vdW-DF2 run on HfF4 adsorbed on TiN(111), with a full layer of NH in the places of the next N, coverage 1.08 per nm², intact (remark: not checked against measurements; an idealized termination) finished: electronic adsorption energy ΔE_ads, exothermic negative = -0.58 eV
optB88-vdW//rev-vdW-DF2 run on adsorbed MoOBr on Mo(111) (remark: the same calculation in rev-vdW-DF2 missed its lab check) finished: adsorbate binding energy (negative = attractive) = -6.88 eV, ΔE_form (ref. Mo(s), HBr(g), H2O(g), H2(g)) = -3.78 eV
rev-vdW-DF2 run on Al(N(CH3)2)2I surface species on the Al-terminated (110) facet of γ-phase TiAl (remark: this method missed its lab check) finished: adsorbate binding energy (negative = attractive) = -2.92 eV, ΔEf (vs. Al(s), CH4(g), NH3(g), HI(g), H2(g)) = -0.62 eV
HSE06-D3//r²SCAN+rVV10 run on PH3 on the fully Si–Cl terminated Si(111) surface, adsorbed without dissociation, 0.87/nm² (remark: not checked against measurements) finished: electronic adsorption energy ΔE_ads, exothermic negative = -0.18 eV
HSE06-D3//r²SCAN+rVV10 run on hydroxylated monoclinic ZrO2(-111) (4.5 bridging OH per nm²) with adsorbed C2H2, adsorbed without dissociation, 0.75/nm² (remark: not checked against measurements; a bond of the surface opens) finished: electronic adsorption energy ΔE_ads, exothermic negative = -0.85 eV
rev-vdW-DF2 run on SiMe2(NMe2)2 adsorbed on Co(0001), with a full layer of H in fcc hollows, coverage 1.19 per nm², intact (remark: not checked against measurements; at best metastable, as a reacted form is lower in r2SCAN+rVV10) finished: electronic adsorption energy ΔE_ads, exothermic negative = -0.59 eV
optB88-vdW//rev-vdW-DF2 run on SiHCl3 surface species on an MoSi2(112) slab (tetragonal, Si-terminated) (remark: the same calculation in rev-vdW-DF2 missed its lab check) finished: adsorbate binding energy (negative = attractive) = -0.50 eV, E_f [HCl(g)/SiH4(g)/H2(g) reference] = -3.00 eV
optB88-vdW//rev-vdW-DF2 run on Ru(dmpd)2 adsorbed on Ru(10-15), dmpd: 2,4-dimethylpentadienyl (remark: the same calculation in rev-vdW-DF2 missed its lab check; some starts fell apart, so it may be short-lived) finished: adsorbate binding energy (negative = attractive) = -4.43 eV, formation energy with Ru(s), CH4(g) and H2(g) as reference states = 9.52 eV
optB88-vdW//rev-vdW-DF2 run on Al(CH3)2F adsorbed on Al/Co-terminated CoAl(110) (remark: the same calculation in rev-vdW-DF2 missed its lab check; some starts fell apart, so it may be short-lived) finished: adsorbate binding energy (negative = attractive) = -1.33 eV, ΔE_form (ref. Al(s), CH4(g), HF(g), H2(g)) = -1.67 eV
rev-vdW-DF2//r²SCAN+rVV10 run on SiHCl3 adsorbed on β-Si3N4(0001) with 6.0 F and 6.0 NH per nm², coverage 0.67 per nm², intact (remark: not checked against measurements) finished: electronic adsorption energy ΔE_ads, exothermic negative = -0.35 eV
HSE06-D3//r²SCAN+rVV10 run on TiCl4 adsorbed on chlorinated rutile TiO2(110), with 2.6 terminal Cl and 2.6 bridging Cl per nm², coverage 0.87 per nm², intact (remark: not checked against measurements; depends on the slab's thickness) finished: electronic adsorption energy ΔE_ads, exothermic negative = -0.90 eV
rev-vdW-DF2//r²SCAN+rVV10 run on SiMe3Cl adsorbed on bare bixbyite In2O3(111), adsorbed without dissociation, 0.56/nm² (remark: not checked against measurements; at best metastable, as a reacted form is lower in r2SCAN+rVV10) finished: electronic adsorption energy ΔE_ads, exothermic negative = -0.84 eV
HSE06-D3//r²SCAN+rVV10 run on SiH3(NMe2) adsorbed on bare MgO(100), adsorbed without dissociation, 0.71/nm² (remark: not checked against measurements) finished: electronic adsorption energy ΔE_ads, exothermic negative = -1.54 eV
ωB97M-V//r²SCAN+rVV10 run on Zr(NMe2)4 adsorbed on amorphous Al2O3 with 7.2 F per nm², adsorbed without dissociation, 0.45/nm² (remark: not checked against measurements; one small patch, and a learned potential made the glass; the surface is metastable, as it has a lower form; a bond of the surface opens) finished: electronic adsorption energy ΔE_ads, exothermic negative = -3.21 eV
optB88-vdW//rev-vdW-DF2 run on CH3F on Si-terminated CoSi2(111) (remark: the same calculation in rev-vdW-DF2 missed its lab check) finished: adsorbate binding energy (negative = attractive) = -0.23 eV, E_f [CH4(g)/HF(g)/H2(g) reference] = 0.84 eV
vdW-DF2 run on octafluorocyclobutane adsorbed on bare RuAl(110), adsorbed without dissociation, 1.00/nm² (remark: the same calculation in r2SCAN+rVV10 missed its lab check) finished: electronic adsorption energy ΔE_ads, exothermic negative = -0.30 eV
RPBE-D3//r²SCAN+rVV10 run on BF3 on an amorphous SiO2 surface with an Si-CH3 density of 4.1 nm⁻², adsorbed without dissociation, 0.69/nm² (remark: not checked against measurements; one small patch, and a learned potential made the glass; at best metastable, as a reacted form is lower in r2SCAN+rVV10) finished: electronic adsorption energy ΔE_ads, exothermic negative = -0.20 eV
RPBE-D3//r²SCAN+rVV10 run on octafluorocyclobutane adsorbed on 4H-SiC(0001), with one H on each top Si atom, adsorbed without dissociation, 1.02/nm² (remark: not checked against measurements) finished: electronic adsorption energy ΔE_ads, exothermic negative = -0.20 eV
ωB97M-V//r²SCAN+rVV10 run on hydroxylated wurtzite ZnO(0001) (5.6 bridging OH per nm²) with adsorbed GaCl3, adsorbed without dissociation, 0.92/nm² (remark: not checked against measurements; partly dissociated, with a bond stretched by over 18%; the slab has an unscreened polarization field; counts from the monomer, though the vapour can be largely dimers; at best metastable, as a reacted form is lower in r2SCAN+rVV10; a bond of the surface opens) finished: electronic adsorption energy ΔE_ads, exothermic negative = -3.16 eV
ωB97M-V//r²SCAN+rVV10 run on H2O2 adsorbed on amorphous HfO2 with 6.7 OH per nm², coverage 0.84 per nm², intact (remark: not checked against measurements; one small patch, and a learned potential made the glass) finished: electronic adsorption energy ΔE_ads, exothermic negative = -1.22 eV
r²SCAN+rVV10//rev-vdW-DF2 run on CH3CH2CH3/TiSi(210) adsorption system (Si-terminated surface, crystal axes chosen so that b < c < a) (remark: the same calculation in rev-vdW-DF2 missed its lab check) finished: adsorbate binding energy (negative = attractive) = -0.47 eV, formation energy with CH4(g) and H2(g) as reference states = 1.04 eV
ωB97M-V//r²SCAN+rVV10 run on SiH2Cl2/AlN(0001) with NH2 and NH3 on the top-layer Al atoms in a 3:1 ratio, adsorbed without dissociation, 1.00/nm² (remark: not checked against measurements; the slab has an unscreened polarization field) finished: electronic adsorption energy ΔE_ads, exothermic negative = -0.41 eV
RPA@PBEsol//r²SCAN+rVV10 run on SiCl4 on clean β-Ga2O3(010), adsorbed without dissociation, 0.73/nm² (remark: not checked against measurements; the surface is metastable, as it has a lower form; at best metastable, as a reacted form is lower in r2SCAN+rVV10) finished: electronic adsorption energy ΔE_ads, exothermic negative = -1.72 eV
RPBE//rev-vdW-DF2 run on AlH3(N(CH3)3) adsorbed on Al-terminated Al3Ta(110) precovered with 3.6 N(CH3)2 per nm², slab cell with a surface area of 1.4 nm² (remark: the same calculation in rev-vdW-DF2 missed its lab check on clean surfaces; an adsorbed state may be short-lived) finished: adsorbate binding energy (negative = attractive) = 0.33 eV
RPA+rSE@PBEsol//r²SCAN+rVV10 run on CF2 on a suspended single layer of MoS2, adsorbed without dissociation, 0.72/nm² (remark: not checked against measurements; probably bound too strongly, as single excitations are large) finished: electronic adsorption energy ΔE_ads, exothermic negative = -0.13 eV
r²SCAN+rVV10//rev-vdW-DF2 run on adsorbed Al(CH3)Cl2 on W(110) (remark: the same calculation in rev-vdW-DF2 missed its lab check; some starts fell apart, so it may be short-lived) finished: adsorbate binding energy (negative = attractive) = -2.67 eV, ΔE_form (ref. Al(s), CH4(g), HCl(g), H2(g)) = -4.22 eV
r²SCAN+rVV10 run on SiCl4 adsorbed on graphite(0001), adsorbed without dissociation, 0.77/nm² (remark: not checked against measurements) finished: electronic adsorption energy ΔE_ads, exothermic negative = -0.43 eV
RPBE-D3//r²SCAN+rVV10 run on acetylacetone (enol) adsorbed on GaN(0001), with OH on three in four of the top Ga atoms and H2O on the rest, adsorbed without dissociation, 0.95/nm² (remark: not checked against measurements; the slab has an unscreened polarization field; the surface is metastable, as it has a lower form) finished: electronic adsorption energy ΔE_ads, exothermic negative = -0.57 eV
r²SCAN+rVV10//rev-vdW-DF2 run on adsorbed SiHF3 on Ir(211) (remark: the same calculation in rev-vdW-DF2 missed its lab check) finished: adsorbate binding energy (negative = attractive) = -0.39 eV, E_f [HF(g)/SiH4(g)/H2(g) reference] = -4.55 eV
rev-vdW-DF2 run on atomic F adsorbed on Al-terminated θ-CuAl2(001) (remark: this method missed its lab check) finished: adsorbate binding energy (negative = attractive) = -5.63 eV, formation energy with HF(g) and H2(g) as reference states = -1.74 eV
rev-vdW-DF2//r²SCAN+rVV10 run on SiCl2 adsorbate on dimerized Si0.5Ge0.5(100), 2×1 reconstruction, every dimer atom carrying exactly one H, adsorbed without dissociation, 0.82/nm² (remark: not checked against measurements; one random arrangement of the alloy; at best metastable, as a reacted form is lower in r2SCAN+rVV10) finished: electronic adsorption energy ΔE_ads, exothermic negative = -0.63 eV
rev-vdW-DF2 run on SiH(NMe2)3 adsorbed on bare θ-TaN(0001), ending in Ta, adsorbed without dissociation, 1.12/nm² (remark: the same calculation in r2SCAN+rVV10 missed its lab check; the surface is metastable, as it has a lower form; at best metastable, as a reacted form is lower in r2SCAN+rVV10) finished: electronic adsorption energy ΔE_ads, exothermic negative = -2.10 eV